With TASK on r2SCAN geometries, we obtain for Ta-doped InGaZnO4 (R3m, 11.1% of Zn sites substituted, 1.4×10²¹ cm⁻³) (crystal with Ga and Zn in separate layers, periodic array of neutral dopants, at the undoped r2SCAN lattice, site symmetry m, no spin-orbit coupling) (remark: not checked against measurements; another form is close in energy, and other methods may prefer it) a mean energy of the third-lowest majority-spin Ta d level in the conduction band above the valence band edge of 6.17 eV, a bottom of the third-lowest majority-spin Ta d level in the conduction band (above the valence band edge) of 5.90 eV, a top of the third-lowest majority-spin Ta d level in the conduction band (above the valence band edge) of 6.36 eV, a filling of the third-lowest majority-spin Ta d level in the conduction band of 0.0 % and a share on Ta of the third-lowest majority-spin Ta d level in the conduction band of 42 %.
Calculations on the removal of one surface atom as H2O(g) on amorphous SiO2 with free OH (rearranged, 5.5 HCl adsorbed per nm²) (1.45 nm² cell) with r2SCAN+rVV10 (remark: not checked against measurements; a rebuilt layer, which a real surface needn't reach; an upper bound; one patch of a glass that a learned potential made) yield an energy cost of removal at the easiest site found, with any ligands abstracted from the surface of 1.01 eV.
Calculations on gaseous LaCl2(OSiMe3)⁺ (doublet, cation of: dichloro(trimethylsiloxo)lanthanum) with ωB97X-D3(BJ) yield a Hirshfeld α−β population on the OSiMe3 ligand of 0.99.
With r2SCAN+rVV10, we obtain for Be_{Al} in Al2SbAs (#115) (an ordered alloy) a Bader charge on Be for defect charge state q = 0 of 1.52 e and a Bader charge on Be for defect charge state q = -1 of 1.54 e.
With r2SCAN+rVV10, we obtain for antipolar ZrO2, orthorhombic, SG 61 (Pbca) (clamped to the polar phase's (011) plane at +1% biaxial strain, in its own lowest orientation) an effective coordination number (ECN) of Zr of 6.8, an average bond length lav of Zr of 2.159 angstrom, an effective coordination number (ECN) of O of 3.4 and an average bond length lav of O of 2.157 angstrom.
With r2SCAN ΔSCF, we obtain for the (Al_{Y} + N_{O}) complex in cubic Y2O3 (charge +3, on the Y site with 6 O at 2.25 to 2.33 Å, atom: Y with 5 O at 2.15 to 2.31 Å and 1 N at 2.65 Å, 2.4 Å from the defect) (remark: such values missed their lab check, which had only other elements) an Y 3d XPS chemical shift vs. the equivalent site in the defect-free crystal of 0.97 eV, an Y 3d core-level binding energy shift relative to the average over Y sites in the perfect crystal of 0.95 eV, an initial-state term of ΔEB(Y 3d) (defective minus perfect crystal, same site) of 1.01 eV and a final-state contribution to the Y 3d core-level shift relative to the same site in the perfect crystal of -0.04 eV.
With DD-PBE0 on HSE06 geometries, we obtain for the (Lu_{Hf} + Ti_{Hf}) complex in monoclinic HfO2 (charge 0, spin 1/2, about C1 symmetry, nucleus: O with 1 Ti at 2.08 Å and 2 Hf at 2.23 to 2.27 Å, with the most spin) an isotropic ¹⁷O HFCC of -45.8 MHz, an anisotropic ¹⁷O hyperfine coupling constant b (A∥ = a + 2b) of -120 MHz, a ¹⁷O NQCC of -13.5 MHz and an atomic spin population (Voronoi partitioning) of 0.808 electrons.
With PBE0-D3(BJ) on r2SCAN+rVV10 geometries, we obtain for one H2O molecule in borosilicate glass (BSG) with 4 B atoms per 15 Si atoms (Si30B8O72 cell) (at one cell's bottleneck, in a ring of 8 Si, 2 B and 10 O atoms, centred 2.24 Å from the nearest atom of the undisturbed glass, closest contact H to O 2.07 Å) (remark: not checked against measurements; the glass is a bond-switching model) an overall permeation barrier along the optimal minimum-energy path (MEP) through the glass, referenced to the isolated gas species of -0.07 eV and an energy barrier for diffusion along the easiest path through the glass (highest point minus lowest-energy site) of 0.43 eV.
With LAK on r2SCAN geometries, we obtain for the 24 In atoms in amorphous In-Ga-Zn oxide (In:Ga:Zn = 2:3:1) (defect-free, quenched sample 7) (remark: such values missed their lab check, which had only other elements; a learned potential made the glass) a mean abs(C_Q) of In-115 over all sites of 190 MHz, a ⟨abs(C_Q)⟩ of ¹¹⁵In over the 12 sites with 5 In–O bonds each of 208 MHz and a ⟨abs(C_Q)⟩ of ¹¹⁵In over the 10 sites with 6 In–O bonds each of 178 MHz.
With LAK on r2SCAN geometries, we obtain for an O atom (bonded to 4 Zn at 1.93 to 2.20 Å) in a-InGaZnO (In:Ga:Zn = 1:3:6) (defect-free, quenched sample 6) (remark: such values missed their lab check; a learned potential made the glass; the sign means little, as η is near 1) a ¹⁷O quadrupole coupling constant (C_Q) of 1.13 MHz.
With harmonic transition-state theory on rev-vdW-DF2, we obtain for the reaction Mo(PhMe)2* → Mo(PhMe)* + PhMe* on Mo(110) precovered with 9.1 NH per nm² (1.75 nm² cell) (remark: this method missed its lab check on clean surfaces' barriers; the layer has a lower arrangement that the search missed; the path may rise further; only an estimate, as no saddle converged; may be too fast, as any rise to the separated fragments isn't counted) a log10(kf/s⁻¹) at 200 °C of 5.4, a log10(kf/s⁻¹) at 300 °C of 6.7 and a log10(kf/s⁻¹) at 400 °C of 7.5.
Calculations on the reaction H2Se(g) → SeH* + H* (dissociative adsorption; SeH goes to the Al atom and H to the As atom) at two bonded surface atoms (bare Al and bare As) on clean AlAs(110) surface (1.36 nm² cell) with HSE06-D3(BJ)//r2SCAN+rVV10 (remark: its k-points omit Γ, so the gap may be too wide) yield a computed pre-reaction bandgap of the thin slab with surface states included of 2.20 eV, a highest occupied level of the slab relative to the vacuum level before the reaction of -6.00 eV, a lowest unoccupied eigenvalue of the slab prior to the step (E_vac = 0) of -3.80 eV, a computed band gap of the thin slab at the transition state (surface states included) of 2.26 eV and a computed thin-slab Eg including surface states in the adsorbed-product state of 2.18 eV.